Computed values

Calculations on BiAgOSe (P4/nmm) with PBEsol yield a harmonic mean of the directional hole effective masses of 0.361 mₑ, an isotropic shear modulus μ (Hill approximation) of 37.15 GPa, a polycrystalline Young's modulus (Hill) of 97.06 GPa, an elastic stiffness coefficient c11 of 141.9 GPa and an elastic stiffness coefficient c12 of 78.07 GPa.
With HSE06, we obtain for Sr2AlTaO6 (strontium aluminum tantalum oxide) (I4/m) an average volume per atom of 11.8 Å³ per atom.
Calculations on Ti3TaCN (Cm) with optB88-vdW yield a DOS near EF (about ±0.2 eV) of 0.755 states/eV per atom.
With PBEsol+D3(BJ), we obtain for Li4K2PSb (Pmm2) an electron effective mass m* of 0.33 mₑ.